Computed values

At the r2SCAN+U with 0 eV on Mn level, the (110) surface of MnTi2O6 [P42/mnm] (on: cation, u: Mn 0) shows an adsorption energy of NH3 on a metal or metalloid ion of -1.89 eV. At the DFT (r2SCAN) level, the tetragonal CeSiO4(100) surface [I4_1/amd] shows an adsorption energy of NH3 on a metal or metalloid ion of -0.88 eV. According to r2SCAN+U, the (110) face of monoclinic mercury molybdenum oxide (HgMoO4) [C2/c] (on: cation) has an adsorption energy of NH3 on a metal or metalloid ion of -1.23 eV. According to r2SCAN+U, the (101) face of orthorhombic gold vanadium oxide (AuVO3) [Pnna] (on: cation) has an adsorption energy of NH3 on a metal or metalloid ion of -1.50 eV.